Computed values

Formula; Space group; System; Method; Theoretical smallest direct gap [eV]
Cd2SnO4 (cadmium stannate); Pbam, orthorhombic; uniaxially strained by +1.5% along [001]; evGW@r²SCAN; 1.998
SnGeSi; P3m1; -2% biaxial strain in the (0001) plane; TASK; 0.393